First-principles data

Compound  Symmetry  Functional  Net moment [μB/atom]
hexagonal VMoSe2Te2  P-6m2  HSE06  0.17